According to HSE06 ΔSCF on r²SCAN+rVV10 geometries, a surface Ti atom (bonded to 2 F and 4 O, and to O of the adsorbate; 1.5 Å below the adsorbate-free surface's top heavy atom) beside intact adsorbed MeOH on fluorinated anatase TiO2(101), with 5.2 terminal F and 5.2 bridging F per nm² (coverage 0.86 per nm²) (remark: its lab check passed, but had no case like this; less sure for a transition metal in a compound) has a Ti 2p3/2 chemical shift referenced to the substrate's own Ti 2p3/2 line of 0.71 eV.